Calculated properties

At the hybrid DFT (HSE06) level, Hg7MgO8 (P3m1) shows a net magnetic moment μ of 0.0 μB per atom.
At the DFT (r2SCAN) level, Pb6LaBa (P4/mmm) shows a net magnetic moment μ of 0.0 μB per atom.
At the DFT (r2SCAN) level, CaLiSb (Pnma) shows a net magnetic moment μ of 0.0 μB per atom.
At the hybrid DFT (HSE06) level, VGaO4 (I-4) shows a net magnetic moment μ of 0.0 μB per atom.